Calculated properties

LAK ΔSCF on r2SCAN geometries predicts that a Ga atom (with a share of the trapped electrons; neighbours O at 1.87, 1.91 and 1.91 Å; nearest metal Ga at 2.49 Å; 1.65 Å from the defect) at an O vacancy holding one H (charge -1; as H on metal; the missing O was bonded to 3 Ga; nearest metals Ga at 1.4 Å, Ga at 1.7 Å, Ga at 2.1 Å, Ga at 3.1 Å and Ga at 3.5 Å) in Ga$_2$O$_3$ with an amorphous structure (remark: not checked against measurements; a learned potential made the glass; metals trap two of the electrons; without the cell's charged background, about 0.2 eV higher per unit of positive charge) has a Ga 2p core-level binding energy shift relative to the Ga average in the defect-free film of -0.73 eV.

HSE06 predicts that the point defect Hg$_{\mathrm{Sn}}$ in rutile tin dioxide (space group P4$_2$/mnm, No. 136) (energetically preferred configuration in each charge state) (remark: the supercell may bias an open shell's anisotropy; not checked against measurements) has a defect level E(0/-1) − E$_v$, hydrostatic strain with ΔV/V₀ = -1.5% of 1.668 eV, a defect level E(0/-1) − E$_v$, hydrostatic strain with ΔV/V₀ = +1.5% of 1.545 eV, a CTL (0/-1) referenced to the valence band edge, -2% in-plane biaxial strain on (001) of 1.650 eV, a (0/-1) charge transition level above the VBM at -1% strain under uniaxial stress along [100] of 1.616 eV and a (0/-1) charge transition level above the VBM at +1% strain under uniaxial stress along [100] of 1.602 eV.

PBEsol + transition-state theory with r2SCAN vibrations gives the W adatom on Si-terminated C11b WSi2(101) (ideal cut, lowest-energy termination) (remark: the same calculation in r2SCAN missed its lab check on pure metals' adatoms; this ideal face wouldn't be stable in equilibrium) a log10[D$_d$ (cm²/s)] along [010] at T = 300 °C of -10.6.

PBEsol on HSE06 geometries predicts that the Al$_{\mathrm{Zr}}$–W$_{\mathrm{Hf}}$ complex in ordered Hf$_{0.5}$Zr$_{0.5}$O$_2$ (space group Pc, No. 7) (polar orthorhombic phase, Hf and Zr in alternate (001) planes, charge -2, spin 3/2, about C1 symmetry, nucleus: Zr with 7 O at 2.02 to 2.41 Å, 3.06 Å from the atom with the most spin) (remark: hardly checked against measurements for such a metal; the isotropic part is numerically unsure by about 3 MHz; the isotropic part lacks core polarization) has a ⁹¹Zr isotropic hyperfine coupling constant of 5.44 MHz.

LAK on r2SCAN geometries predicts that an O atom (bonded to 2 Ga and 2 Zn; 2.51 Å from the defect) at an O vacancy holding one H (charge -1; as H on metal; the missing O was bonded to 1 In, 1 Ga and 1 Zn; nearest metals Zn at 1.7 Å, Ga at 1.7 Å, In at 2.3 Å, In at 2.8 Å and Zn at 3.2 Å) in amorphous phase of In-Ga-Zn-O with 2:1:3 cation stoichiometry (remark: such values missed their lab check; a learned potential made the glass; it may ionize in a larger cell; metals trap two of the electrons, and in HSE06 such forms are almost never as stable as charge +1) has an electric quadrupole coupling constant C_Q of the O-17 nucleus of 1.30 MHz.

HSE06 ΔSCF on r2SCAN+rVV10 geometries predicts that a surface Cl atom (bonded to Si of the adsorbate; 2.4 Å above the adsorbate-free surface's top heavy atom) beside reacted trisilylamine (split into ClH8NSi3 (with Cl from the slab, with no bond to the surface) and H (on Ge)) on Si$_{0.5}$Ge$_{0.5}$(100)-(2×1):Cl with one Cl per dimer atom (adsorbed at an areal density of 0.82/nm²) (remark: its lab check passed, but had no case like this; one random arrangement of the alloy; other products may be lower) has a Cl 2p3/2 BE (vs. E$_{vac}$ of the adsorbate-free surface, one-point calibration to experiment) of 204.97 eV.

BEEF-vdW on rev-vdW-DF2 geometries predicts that an ordered monolayer of the thiol C11H25NS (R-SH → RS* + ½ H2, R = 11-aminoundecyl) on adsorbate-free Al(111) surface (3.63 molecules/nm², 1 per cell) (remark: not checked against measurements; a thicker slab binds a little more weakly) has an average reaction energy per adsorbate (uncoated surface and gas as reference, negative = favourable) of -1.91 eV.

HSE06 on r2SCAN geometries predicts that an In atom (bonded to 5 O at 2.09 to 2.26 Å) in amorphous phase of In-Ga-Zn-O with 5:1:6 cation stoichiometry (sample 7, generated by quenching, no defect introduced) (remark: such values missed their lab check, which had only other elements; a learned potential made the glass; the sign means little, as η is near 1) has a ¹¹⁵In C_Q of 266 MHz.

r²SCAN gives an O atom (bonded to 2 In and 1 Zn; 2.68 Å from the defect) at an O vacancy (charge 0; the missing O was bonded to 2 In and 1 Ga; nearest metals In at 1.5 Å, Ga at 1.7 Å, Zn at 2.5 Å, In at 2.7 Å and Ga at 3.0 Å) in low-density a-InGaZnO$_4$ (ρ = 4.75 g/cm³) (remark: such values missed their lab check; a learned potential made the glass; includes a lasting rearrangement of the glass) an electric quadrupole coupling constant C_Q of the O-17 nucleus of 4.67 MHz and an electric field gradient asymmetry parameter of 0.34.

HSE06 on r2SCAN geometries gives a single Ga impurity atom in low-density glassy SiO$_2$ (charge state q = +2, electron chemical potential at midgap, average over the cells' most stable sites) (remark: not checked against measurements; the glass is a bond-switching model) a dissolution energy with respect to a free Ga atom of 1.50 eV.

LAK on r2SCAN geometries gives InAlP2 (P-4m2) with Sn on 6.25% of the In sites (6.8×10²⁰ cm⁻³) (ordered alloy, periodic array of neutral dopants, at the undoped r2SCAN lattice, no spin-orbit coupling) (remark: not checked against measurements; its carriers are neither clearly free nor bound) a dopant-induced VB edge shift (host-core reference) of -0.027 eV, an unfolded weight at the valence band edge E$_v$ of 99 %, a projection of the VBM state onto Sn of 0.6 %, a valence band edge spin splitting (minority minus majority) of 0.013 eV, a host-core-aligned shift of the conduction band minimum (CBM) with doping of -0.056 eV and a fraction of spectral weight preserved at the conduction band edge of 98 %.

HSE06 ΔSCF on r2SCAN+rVV10 geometries gives an O atom (bonded to H and C, and to In of the surface; donating an H bond to O) of intact adsorbed acetylacetone (enol) on clean bixbyite In$_2$O$_3$(111) surface (adsorbed at an areal density of 0.56/nm²) (remark: not checked against measurements; at best metastable, as a reacted form is lower) an O 1s binding energy shift referenced to the O bonded to H and C in gas-phase Hacac of -1.30 eV.

r²SCAN gives an ordered alloy with Bi on 1 of 16 W sites in W (space group Im-3m) (neutral W15Bi cell of symmetry Pm-3m, in tension along [100], other stresses relaxed) a stored elastic energy at 15% elongation of 227.3 meV atom⁻¹, a stored elastic energy at 17.5% elongation of 279.9 meV atom⁻¹ and a stored elastic energy at 20% elongation of 329.0 meV atom⁻¹.

HSE06 predicts that the Be$_{\mathrm{Al}}$–C$_{\mathrm{N}}$ complex in aluminum nitride (AlN) (charge +1, spin 1/2, about Cs symmetry, nucleus: N with 4 Al at 1.85 to 1.91 Å, 3.16 Å from the atom with the most spin, mean of 2 alike) (remark: this charge is never the stable one) has a net p-electron spin within the atom's projector augmented-wave sphere of 0.026 electrons.

HISS gives an interstitial O$_2$ molecule in a-InGaZnO of composition In:Ga:Zn = 2:1:2 (adjacent to a void, where the charge 0 state is a triplet O$_2$ molecule with no metal bound to either O) (remark: a learned potential made the glass; not checked against measurements, and a related check on crystals missed; one site in one model; includes a lasting rearrangement of the glass) an effective electron correlation energy (U) of -0.77 eV.

PBEsol gives the band of the O-C stretch of CH3 bonded to O (3 modes per cell) at the reacting site after the step O-H* + Si(nPr)(OMe)3 → O-Si(nPr)(OMe)2* + MeOH on amorphous SiO2 with 4.1 OH per nm² (1.5 nm² cell) (remark: one small patch, and a learned potential made the glass; another conformer than in r2SCAN+rVV10; the product may have lower forms) a bond length averaged over the stretching bonds of 1.435 angstrom.

DD-RSH-CAM gives the point defect Ag$_{\mathrm{i}}$ in ordered Ga$_{0.875}$Al$_{0.125}$As (space group F-43m, No. 216) (chemically ordered alloy) a r$_{min}$(Ag–Al), charge state q = +1 of 2.61 angstrom.

r2SCAN ΔSCF on r2SCAN+rVV10 geometries gives a Si atom (bonded to 3 H and Si; 2.7 Å above the adsorbate-free surface's top heavy atom) of intact adsorbed Si2H6 on fluorinated monoclinic HfO$_2$(001) surface with 7.6 bridging F atoms per nm² (adsorbed at an areal density of 0.95/nm²) (remark: not checked against measurements; one of several forms of this termination; the surface is metastable, as it has a lower form) a Si 2p3/2 BE shift (reference: Si attached to Si and 3 H in Si$_2$H$_6$ vapor) of -0.55 eV, an initial-state Si 2p3/2 binding energy shift with respect to Si bound to 3 H and another Si in gaseous Si$_2$H$_6$ of 0.44 eV and a core-hole screening contribution to the Si 2p3/2 binding energy shift with respect to Si bound to 3 H and another Si in gaseous Si$_2$H$_6$ of -0.99 eV.

r2SCAN on r2SCAN+rVV10 geometries gives adsorbed atomic O on fully H-covered 4H-SiC(000-1) (one adatom on each surface C site) (adsorbed at an areal density of 1.02/nm²) (remark: at best metastable, as a reacted form is lower; a bond of the surface opens) an adsorbate-induced vacuum level shift relative to the adsorbate-free surface of 0.31 eV.

r2SCAN-D4/SMD//B3LYP-D4 with no outer waters and a literature proton hydration energy predicts that the 0/−1 couple [WOCl(OH)$_2$(H$_2$O)$_2$]/[WCl(OH)$_4$(H$_2$O)]⁻ in water (remark: the same calculation in ωB97M-V/SMD missed its lab check; the method's mean absolute error on like measurements is 0.26 V) has a standard reduction potential E° versus the standard hydrogen electrode of -1.27 V.

LAK on r2SCAN geometries predicts that an In atom (bonded to 5 O and 1 H; to 5 O without the defect; 2.22 Å from the defect) at interstitial H (charge -1; as H on metal; nearest metals In at 1.9 Å, In at 2.0 Å, In at 2.2 Å, In at 3.0 Å and Zn at 3.3 Å) in amorphous In-Zn mixed oxide with a molar In-to-Zn ratio of 2:1 (remark: such values missed their lab check, which had only other elements; a learned potential made the glass; usually not the lowest form at this charge; includes a lasting rearrangement of the glass) has a ¹¹⁵In C_Q of 159 MHz.

r²SCAN gives an O atom (bonded to 4 In; 3.12 Å from the defect) at interstitial H (charge -1; as a hydroxyl; nearest metals Zn at 2.4 Å, In at 2.6 Å, In at 2.9 Å, In at 3.0 Å and In at 3.0 Å) in amorphous In-Zn oxide (In:Zn = 5:1) (remark: not checked against measurements; a learned potential made the glass; the structure isn't a minimum in HSE06; it may ionize in a larger cell; metals trap two of the electrons, and in HSE06 such forms are almost never as stable as charge +1; includes a lasting rearrangement of the glass; without the cell's charged background, about 0.2 eV higher per unit of positive charge; with the core hole its sign may differ) an initial-state oxygen 1s core-electron binding energy minus its mean value in the film without defects of -0.20 eV and an initial-state O 1s core-level shift (CLS) from the same atom's binding energy in the pristine structure of -0.20 eV.

RPBE ΔSCF on r2SCAN+rVV10 geometries gives a C atom (bonded to H and 2 C) of intact adsorbed 2,2,6,6-tetramethyl-3,5-heptanedione (enol) on bare Cu(111) slab (adsorbed at an areal density of 0.67/nm²) (remark: its lab check passed, but had no case like this) a C 1s BE (vs. E$_F$, one-point calibration to experiment) of 284.24 eV.

ωB97M-V/C-PCM//B3LYP-D4 predicts that aqueous Si–N cleavage in a silicon nitride cluster model (ring SiF$_2$NH(SiH$_2$NH)$_3$, site SiF$_2$-NH, etching species OH⁻) (associative pathway, 3 additional explicit waters, etchant concentration 1 mol/L) (remark: this method missed its lab check) has a Gibbs free energy of the product complex relative to the separated reactants at 25 °C of -74.5 kJ/mol.

HISS gives H interstitial near the interfaces of HfO$_2$ on SiO$_2$ on Si(110) (0.6 Å from interface 1 into the Si, upper Si(110)–SiO$_2$ interface, q = +1: bonded to 1 Si, q = -1: bonded to 1 Si) (remark: one site in one model; a metastable level in HSE06; its depth differs with its charge; the same calculation in HSE06 missed its lab check) an E$_t$ − E$_v$ (0/-1), Si of 0.83 eV.

r²SCAN predicts that Ge on C's site next to Mg on C's site in C (space group Fd-3m) (charge 0) (remark: such values missed their lab check; one k-point can split like atoms by about 0.3 eV) has a C 1s binding-energy shift from the defect-free crystal in the initial-state approximation (average of 3 atoms 1.8 Å from the defect center) of -1.53 eV, an initial-state C 1s core-level binding-energy shift relative to the perfect crystal, averaged over 3 atoms 2.6 Å from the defect center (3rd highest value among 3 site types at that distance) of -1.35 eV, a ΔE$_B$(C 1s) relative to the perfect crystal (initial state, mean of 2 atoms 2.6 Å from the defect centre, 2nd highest value among 3 kinds of site there) of -0.20 eV, an initial-state ΔE$_B$(C 1s) w.r.t. perfect crystal (mean of 3 atoms at r = 2.6 Å from defect center, highest-valued of 3 site types at this r) of 0.90 eV and a C 1s binding-energy shift from the defect-free crystal in the initial-state approximation (average of 3 atoms 3.0 Å from the defect center) of 0.86 eV.

HSE06 on r2SCAN geometries predicts that an O atom (bonded to 1 Ga and 3 Zn at 1.87 to 2.08 Å) in amorphous Ga-Zn oxide (Ga:Zn = 1:2) (defect-free, quenched sample 5) (remark: such values missed their lab check; a learned potential made the glass) has an electric quadrupole coupling constant C_Q of the O-17 nucleus of -3.77 MHz.

r2SCAN+rVV10 gives the reaction Ti(Me2amd)2* + 2 F* → Ti vacancy + TiF2(Me2amd)2(g) (Me2amd = N,N'-dimethylacetamidinate) at a top Ti atom (originally bonded to 4 O and 2 F) on fluorinated anatase TiO$_2$(101) with an F coverage of 10.3 nm⁻² (1.16 nm² surface cell) (remark: not checked against measurements; a state may be metastable) an energy required for desorption of the etch product of 3.75 eV.

DD-PBE0 on HSE06 geometries gives the F$_{\mathrm{O}}$–H$_{\mathrm{i}}$ complex in zircon-type ZrSiO$_4$ (charge state +1, total spin 1/2, approximate point group C1) (remark: this charge is never the stable one) an integrated spin density summed over all F sites of 0.04 electrons, an integrated spin density summed over all H sites of 0.01 electrons, an integrated spin density summed over all O sites of 0.19 electrons, an integrated spin density summed over all Si sites of 0.02 electrons and an integrated spin density summed over all Zr sites of 0.75 electrons.

r²SCAN predicts that an O atom (bonded to 1 In and 2 Ga at 1.85 to 2.09 Å) in amorphous phase of In-Ga-Zn-O with 1:2:1 cation stoichiometry (sample 8, generated by quenching, no defect introduced) (remark: such values missed their lab check; a learned potential made the glass) has an electric quadrupole coupling constant C_Q of the O-17 nucleus of 5.22 MHz and an electric field gradient asymmetry parameter of 0.89.

r2SCAN+rVV10//rev-vdW-DF2 predicts that the reaction Ru(EtCp)2* → Ru(cyclo[C(CHCH3)CHCHCHCH])(EtCp)* + H* on Ru(0001) precovered with 7.5 CO per nm² (1.59 nm² cell) (remark: the same calculation in rev-vdW-DF2 missed its lab check on clean surfaces' barriers; any barrier to entering the layer is left out) has a saddle-point energy with respect to the gaseous reactant of -1.77 eV.

r²SCAN predicts that the Ca$_{\mathrm{Y}}$–F$_{\mathrm{O}}$ complex in cubic yttrium oxide (space group Ia-3, No. 206) (energetically preferred configuration in each charge state) (remark: not checked against measurements) has a relaxation volume in charge state 0 of 2.3 Å3, a minimum dE_f/dε over defect orientations for biaxial tensile strain in the (001) plane, charge state 0 of -29 meV/%, a maximum dE_f/dε over defect orientations for biaxial tensile strain in the (001) plane, charge state 0 of -14 meV/%, a strain derivative of the defect formation energy for uniaxial stress along [110] (tensile strain positive), charge state 0, minimum over defect orientations of -13 meV/% and a maximum ∂E$_{form}$/∂ε over orientations, uniaxial tension along [110] with lateral relaxation, charge state 0 of -3 meV/%.